Compound	Symmetry	System	Functional	Mean distance to the nearest neighbour [Å]	Shortest distance from S to its first shell of neighbours [Å]	Longest distance from S to its first shell of neighbours [Å]
Ag2HgSnSTe3	Cm	biaxially strained by +1.6% in the (010) plane, cell otherwise fixed	DFT-r2SCAN	2.658	2.450	2.874